1. monoclinic HfO2 (P21/c), Ti on Hf's site next to interstitial Li, charge 0, spin 1/2, about C1 symmetry: HSE06 total spin-up minus spin-down population of the Hf atoms 0.01 electrons, total spin-up minus spin-down population of the Li atoms 0.03 electrons, total spin-up minus spin-down population of the O atoms 0.08 electrons, total spin-up minus spin-down population of the Ti atoms 0.88 electrons